Calculated properties

A Se atom occupying a N lattice site (3-fold site) in P₄N₆O (Pnnm) (1 of 24 replaced) was studied in HSE06, where its theoretical max. energy gap near EF equals 2.471 eV, its theoretical energy gap between occupied and unoccupied states equals 0.941 eV, its total magnetization of the cell equals 1 Bohr magnetons and its largest single-site spin moment (m_max) equals 0.168 Bohr magnetons.
Within EV93, Si substituting for In in In2S3 (R-3c) (1 in 12) is found to have a theoretical max. energy gap near EF of 0.690 eV and a theoretical energy gap between occupied and unoccupied states of 0.000 eV. When undoped In2S3 (β, I41/amd) is measured, the band gap is 2.0 eV (direct).